First-principles data

compound & symmetry & case & theory & result \\
\hline
LuAgTe2 & P-421m & (100) surface, 13.7 Å film & HSE & electron affinity 4.33 eV \\
Sc5AlN6 & Cmmm & (010) surface, 6.6 Å film & HSE & surface energy 1.15 J/m2 \\